Computed values

LAK ΔSCF on r2SCAN geometries predicts that an In atom (with a share of the trapped electrons; neighbours O at 2.19, 2.20, 2.23, 2.24 and 2.28 Å; nearest metal Ga at 2.95 Å; 1.85 Å from the defect) at an O vacancy (charge 0; the missing O was bonded to 3 In and 1 Ga; nearest metals Ga at 1.4 Å, In at 1.9 Å, In at 2.2 Å, In at 2.6 Å and Ga at 3.4 Å) in glassy InGaZnO₄ (remark: not checked against measurements; a learned potential made the glass) has an In 3d core-level shift (CLS) from the mean In binding energy in the pristine film of -0.18 eV.